When a neutral Se-on-S antisite (site 3 of 4) in a sheet of Sn3S4Se2 (27-atom cell) is calculated with PBEsol, the thickness t measured between outermost atomic centres is 3.300 Å, the average outward movement of the atoms coordinating the defect site is 0.006 Å and the maximum host-atom displacement Δr_max is 0.024 Å.
When Ag1 Cu1 Hf4(100) (C2/m, no. 12) (slab thickness = 11.3 Å) is calculated with PBEsol, the DOS within ~0.2 eV of EF is 1.577 states/eV per atom.
We ran SevenNet-l3i5+D3(BJ) (machine-learned potential) on Ag2 Cl5 Na3(100) (C2/m, no. 12) (slab thickness = 22.9 Å) and found that its surface formation energy is 0.59 J m⁻².
We ran vdW-DF-C09 on a Ba-on-K substitution (BaK) (site 2 of 2) in K2 Mo1 O4 (P1̄, no. 2) (substitution level 1/8) and found that its total magnetic moment per cell is 0.977 μ_B and its maximum site-projected spin moment is 0.579 μ_B.
We ran PBE on rhombohedral perovskite BaTiO₃ (-3% biaxial strain in the (0001) plane) and found that its calculated largest energy gap near the Fermi level is 2.018 eV and its calculated energy separation between the highest filled and lowest empty states is 2.018 eV. As measured, BaTiO3 (P4mm) has a band gap of 3.3 eV (n-type).
We ran PBEsol on Mo1 N2 Ta1 (P3m1, no. 156) and found that its elastic modulus C13 is 255.3 GPa, its elastic modulus C33 is 531.6 GPa, its elastic modulus C44 is 23.86 GPa, its isotropic Poisson ratio (VRH) is 0.404, its speed of sound (longitudinal, polycrystalline) is 5.691 km/s and its transverse acoustic velocity vT in polycrystalline form is 2.287 km/s.
When As2 Mo1 (C2/m, no. 12) is calculated with PET-OMAD-S (machine-learned potential), the ΔEf is -0.32 eV atom⁻¹.
When Cl1 Cs2 I1(112̄0) (R3̄m, no. 166) (slab thickness = 10.0 Å) is calculated with SCAN, the E_vac − E_VBM is 5.30 eV.
When NaLiCl2 (P4/mmm) is calculated with r2SCAN (remark: doubtful), the maximum phonon frequency at Γ (simulation cell) is 407.0 cm^-1.
When As4 Ta5(110) (I4/m, no. 87) (slab thickness = 20.8 Å) is calculated with PBEsol, the DOS within ~0.2 eV of EF is 0.405 states/eV per atom.
When Hf3 O8 Zr1 (I4̄2m, no. 121) is calculated with PBEsol (remark: doubtful), the average distance between Hf and its 4 nearest neighbours is 2.078 Å.
We ran PBEsol on Zr2CN (P4/mmm) and found that its bulk modulus is 254 GPa.